Formula & Case & Method & Remark & Result \\
\hline
amorphous SiO$_{2}$ with a methylated surface, used as a model of SiOCH, having 2.8 Si-CH$_{3}$ and 1.4 OH per square nanometer & reaction [C10H22Si]H* + RuO4 → [C10H22Si]ORuO2(OH)* at a full inhibitor layer of (dimethylamino)dimethyl(octyl)silane (bound by SiMe2(nOct)(NMe2) + H* → SiC10H23* + C2H7N; 0.7 per nm²), 1.45 nm² cell, gas at 10 Pa & transition-state theory on optB88-vdW//r²SCAN+rVV10 & not checked against measurements; one patch of a glass that a learned potential made; the product can fall back, so it assumes a further step that takes 1 s; the slab may have a lower form; with estimated vibrations & log10 of the net rate per site in s⁻¹ at 150 °C, for this reaction in the absence of competing ones -4.6; log10 of the net rate per site in s⁻¹ at 250 °C, for this reaction in the absence of competing ones -6.1; log10 of the net rate per site in s⁻¹ at 350 °C, for this reaction in the absence of competing ones -7.2 \\
aqueous oxidation of the Si-Si bond of Si(GeH3)(SiH3)(OH)-SiH3 (a cluster model of SiGe) by peracetic acid & 3 further explicit waters, etchant at 1 mol/L, multistep oxidation & PBE0-D3(BJ)/SMD//B3LYP-D4 & this method missed its lab check & activation free energy at 25 °C (largest rise from the reactants or any earlier minimum) 82.7 kJ/mol; log10(k$_{Eyring}$/s⁻¹) per bond at 25 °C with 1 mol/L etchant -1.7 \\
SiHI3 adsorbed on Ni/Si-terminated NiSi(111) & - & r²SCAN+rVV10//rev-vdW-DF2 & the same calculation in rev-vdW-DF2 missed its lab check & binding energy to the surface (negative if bound) -0.82 eV; ΔE$_{f}$ (vs. HI(g), SiH$_{4}$(g), H$_{2}$(g)) -2.92 eV \\
amorphous oxide of In and Ga in the atomic ratio 3:1 & O atom (bonded to 4 In; to 3 In without the defect; 3.60 Å from the defect) at interstitial H (charge +1; as a hydroxyl; nearest metals In at 2.7 Å, In at 2.8 Å, In at 2.8 Å, In at 3.0 Å and In at 3.0 Å) & DFT-r2SCAN & not checked against measurements; a learned potential made the glass; includes a lasting rearrangement of the glass; without the cell's charged background, about 0.2 eV higher per unit of positive charge; with the core hole its sign may differ & initial-state O 1s core-level binding energy shift relative to the O average in the defect-free film 0.16 eV; initial-state chemical shift of the O 1s XPS binding energy from the same atom's defect-free value 0.56 eV \\